Simulation summary

Cd6TeS4Se (Cm) | hybrid DFT (HSE06) | highest zone-centre vibration of the computed cell: 282.5 cm⁻¹ | energy of mixing from Cd6S5Se and Cd6Te5Se in the P31m structure: 9.826 meV/atom
Zn5HgO6 (C2/m) | hybrid DFT (HSE06) (remark: without LO-TO splitting) | highest zone-center phonon frequency: 537 cm⁻¹
2H delafossite CuGaO2 | MN15 | theoretical band gap: 4.83 eV [measured: CuGaO2 (delafossite): optical gap 3.6 eV (direct absorption edge)]
BaCuYSe3 (P21/m) | DFT (r2SCAN) | mean electron effective mass: 0.53 electron masses
SnNb2GaSb2 (P-4m2) | hybrid DFT (HSE06) | volume: 20.1 Å³ per atom
HfGaAl2 (Fmmm) | vdW-DF2 | density of states within about 0.4 eV of the Fermi level: 0.311 states/eV per atom
ordered Ga0.5Al0.5N (R3m), +2% biaxial strain in the (10-10) plane | RS-DDH+SOC | theoretical band gap: 3.87 eV
NaInPbO4 (I-4) | DFT (r2SCAN) | hole mass (harmonic mean over directions): 1.290 m_e
Ag2O3 (Fdd2), -1% biaxial strain in the (100) plane | MACE-MPA-0 (machine-learned potential) | energy relative to the unstrained cell: 0.845 meV/atom | mean in-plane stress, positive in tension: -1.020 GPa
MgScNi4 (F-43m) | DFT (r2SCAN) | electron-phonon coupling constant λ: 0.155 | electrons' mean free path at 300 K: 9.824 nm
chalcopyrite CdGeAs2 | r2SCAN+D3(BJ) (remark: doubtful: the gap is so narrow that the bands may be crossed or inverted) | theoretical smallest direct gap: 0.103 eV [measured: band gap 0.53 eV (chalcopyrite, 298 K)]
Lu2Si2O7 (C2/m) | DFT-PBEsol | bulk modulus: 154 GPa
AgCdBi (C2/m) | DFT-PBEsol | bulk modulus: 60 GPa
Cs6Au2I3Br (C2) | hybrid DFT (HSE06) | volume: 55.6 Å³ per atom
Ti2CoS3 (P6322) | DFT (r2SCAN) (remark: not the ground state) | volume: 15.4 Å³ per atom
MgTaPt2 (P4/mmm) | DFT-PBEsol | density of states within about 0.4 eV of the Fermi level: 0.408 states/eV per atom
MgScZr2C (P4/mmm) | PET-OMAD-S (machine-learned potential) | elastic constant C44: 63.63 GPa | Poisson's ratio (Hill average): 0.240 | longitudinal speed of sound in a polycrystal: 6.500 km/s | transverse speed of sound in a polycrystal: 3.803 km/s | elastic Debye temperature: 472.7 K
Sr2Au3Si (Pmm2) | PET-OMAD-S (machine-learned potential) | volume: 24.1 Å³ per atom
CuGa3Sb2Te2 (P-4m2) | DFT (r2SCAN) | density: 5.695 g/cm³ | mean distance to the nearest neighbour: 2.615 Å | lattice constant a: 4.304 Å | lattice constant c: 12.14 Å | mean distance from the Ga site to its 4 nearest neighbours: 2.656 Å
LaAl2Si2 (P-3m1), +3% biaxial strain in the (0001) plane | PET-MAD-S 1.6 (machine-learned potential) | lowest optical phonon at the zone centre (negative if imaginary): 115.5 cm⁻¹
FeMo3Al2 (P3m1) | DFT (LDA) (remark: not the ground state) | net magnetic moment: 0.26 μB per atom
BaSr2ZnSi2O8 (P-3m1), -2.25% biaxial strain in the (11-20) plane | DFT (r2SCAN) | theoretical band gap: 5.54 eV
InSiS3 (P-31m), -0.5% biaxial strain in the (0001) plane | PET-MAD-S 1.6+D3(BJ) (machine-learned potential) | lowest optical phonon at the zone centre (negative if imaginary): 60.33 cm⁻¹
HfMo5Ga2 (P-4m2) | DFT-PBEsol | lowest optical phonon at the zone centre (negative if imaginary): 106.9 cm⁻¹